Calculated properties

Within DFT (r2SCAN), Hg₃SeS₂ (space group C2) is found to have a magnetization M of 0.00 Bohr magnetons per atom.
Ni3Pt3Rh4Ir2O18 (space group P3) was studied in r2SCAN+U, with HSE06's ε∞, where its frequency of the highest optical mode at the Γ point (LO–TO splitting included) equals 639 cm⁻¹.